Formula & Space group & Functional & Result \\
\hline
tetragonal PdCu$_2$Zn$_5$ & I4/mmm & r2SCAN & interband ε2 (3 eV) 9.2; interband ε2 (5 eV) 6.7 \\
rhombohedral Li$_4$Fe$_3$GaO$_8$ & R$\bar{3}$m & HSE06 & sizes of the largest moments within atomic spheres (Fe) 4.04 μB; sizes of the largest moments within atomic spheres (O) 0.33 μB \\